Computed values

According to r2SCAN, the (041) face of Sn₄Ba in Cmcm (remark: perhaps lowered by a distortion) has a surface energy of 0.39 J m-2. At the HSE06+D3 level, TeSe2 in R-3m shows a calculated smallest direct gap of 0.75 eV, a calculated band gap in the presence of spin-orbit coupling of 0.23 eV, a calculated density of 5.56 g/cm^3 and a formation energy ΔE_cp relative to the most competing phases of 100 meV per atom. According to HSEsol, CdSiP2 in Pna21 has a ΔH_f of -0.27 eV/atom. Experiment gives CdSiP2 (I-42d) a formation enthalpy of -108.8 kJ/mol. At the r2SCAN+rVV10 level, AlInO₃ in P6₃/mmc shows a calculated density of 5.84 g/cm^3, a formation energy ΔE_cp relative to the most competing phases of 31 meV per atom and a cohesive energy per atom of 5.60 eV/atom. At the r2SCAN level, the (331̄) face of CdHg₅S₆ in Cm shows a surface energy of 0.28 J m-2. According to r2SCAN+rVV10, Tl2PbBi2 in I4mm has a calculated density of 11.17 g/cm^3, a formation energy ΔE_cp relative to the most competing phases of 60 meV per atom, a cohesive energy per atom of 2.56 eV/atom and a DOS at the Fermi level of 0.50 per eV per atom. At the r2SCAN+rVV10 level, TaAsS in Immm shows a mean atomic volume of 17.4 Å³ per atom. At the r2SCAN+rVV10 level, Sb₂O₂ClF in Pc shows a mean atomic volume of 19.9 Å³ per atom. According to r2SCAN, the (111) face of Ge₃SiO₈ in P2₁/c has a surface energy of 1.18 J m-2. At the r2SCAN+rVV10 level, In₄S₅ in I4/m shows a calculated VBM–CBM gap of 0.00 eV. As measured, In4S5 (phase not stated) has a band gap of 0.9 eV (single crystal, 293 K, p-type, from half-maximum of long-wavelength photoresponse edge, photoconductivity spectral edge). According to r2SCAN, Sn₂Ti₆O in P3̄m1 has a calculated density of 6.19 g/cm^3, a formation energy ΔE_cp relative to the most competing phases of -25 meV per atom, a cohesive energy per atom of 5.08 eV/atom and a DOS at the Fermi level of 0.72 per eV per atom. At the Boltzmann equation in r2SCAN, with N's mass set to 7 level, ZnGeN₂ in I4̄2d (temperature: 300, mass of: N, mass: 7.0) shows a coherence fraction κ_C/(κ_P + κ_C) at 300 K from r2SCAN BTE calculations with one element's mass modified of 0.40 %, a relative weight of four-phonon processes in the scattering of heat-conducting phonons at 300 K after changing the mass of one atomic species (r2SCAN Boltzmann transport) of 3.1 %, a phonon mean free path at 50% cumulative lattice thermal conductivity at 300 K (BTE, r2SCAN, one element's mass changed) of 340.9 nm, a κ_L along a at 300 K (BTE, r2SCAN, one element's mass modified) of 70.59 W m⁻¹ K⁻¹, a b-axis lattice thermal conductivity at 300 K (BTE, r2SCAN) with the atomic mass of one element changed of 70.59 W m⁻¹ K⁻¹ and a c-axis lattice thermal conductivity at 300 K from the Boltzmann transport equation in r2SCAN with the atomic mass of one element altered of 81.12 W m⁻¹ K⁻¹. According to r2SCAN, La₄O₄S₃ in Amm2 has an elastic shear modulus of 38 GPa and an E of 99 GPa. According to r2SCAN, the (111̄) face of La₂Sr₃O₆ in C2/m has a surface energy of 0.72 J m-2. According to PBEsol, the (131) face of BeMoSi in Fdd2 has a surface energy of 2.35 J m-2. According to r2SCAN, Al₆Fe₇ in P1̄ has a ΔH_f of -0.15 eV/atom.